Calculated properties

B$_{2}$C$_{6}$Ca (Fmm2) was studied in r2SCAN meta-GGA, where its EPC constant λ at a p-type doping level of 0.05 holes/atom (r2SCAN) equals 0.382, its ω$_{log}$ (r2SCAN, 0.05 holes/atom) equals 45.2 meV, its r2SCAN-based critical temperature for superconductivity in anisotropic theory under p-type doping of 0.05 holes per atom equals 1.9 K and its r2SCAN superconducting transition temperature at a doping of 0.05 holes per atom equals 1.3 K.